Computed values

Calculations on RbCuTiTe3 (Pnna) with r2SCANh yield a magnetization M of 0.00 Bohr magnetons per atom.

Calculations on Na5Cr(PO4)2F2 (P-3) with r2SCAN+U (remark: the magnetic order is undecided) yield a magnetization M of 0.17 Bohr magnetons per atom.